First-principles data

Na3LiMg(SO4)3 in Ia-3
functional: r2SCAN meta-GGA
elastic shear modulus: 33 GPa
Young's modulus of elasticity: 85 GPa

Y6Ge17 in P-62m
functional: r2SCAN meta-GGA
elastic shear modulus: 39 GPa
Young's modulus of elasticity: 98 GPa

K4Sc2S5 in P2_1/c
functional: r2SCAN+rVV10
elastic shear modulus: 19 GPa
Young's modulus of elasticity: 49 GPa

Pt4CuAl in Cm
functional: DFT-LDA
elastic shear modulus: 83 GPa
Young's modulus of elasticity: 226 GPa

Zr2O3Te in Pca2_1
functional: r2SCAN+rVV10
elastic shear modulus: 48 GPa
Young's modulus of elasticity: 118 GPa

titania in Cmce
functional: r2SCAN meta-GGA
elastic shear modulus: 66 GPa
Young's modulus of elasticity: 178 GPa
experiment: TiO2 (rutile, P42/mnm): shear modulus = 112.44 GPa (single crystal, 298 K, Hill average from single-crystal constants, ultrasonic pulse), Young's modulus = 283 GPa (ceramic)

BaLa2NiO5 in Immm
functional: r2SCAN+U
elastic shear modulus: 54 GPa
Young's modulus of elasticity: 141 GPa

barium cerate in Pnma
functional: r2SCAN meta-GGA
elastic shear modulus: 51 GPa
Young's modulus of elasticity: 134 GPa

Sc5Pt26Bi10 in I4
functional: r2SCAN meta-GGA
elastic shear modulus: 34 GPa
Young's modulus of elasticity: 86 GPa

YSiTe3 in P-1
functional: r2SCAN meta-GGA
elastic shear modulus: 10 GPa
Young's modulus of elasticity: 24 GPa

ordered OsTe1.5Se0.5 in P2_1
functional: r2SCAN+rVV10
elastic shear modulus: 101 GPa
Young's modulus of elasticity: 247 GPa

indium(III) arsenate in Pnma
functional: r2SCAN+rVV10
elastic shear modulus: 45 GPa
Young's modulus of elasticity: 115 GPa